{"formula": "the gas-phase dissociative electron attachment e⁻ + ZnH(CF3) → Zn(CF3)⁻ + H", "xc": "r2SCAN-D4//ωB97X-D3(BJ)", "remark": "not checked against measurements", "thermochemical threshold at 0 K [eV]": 1.63}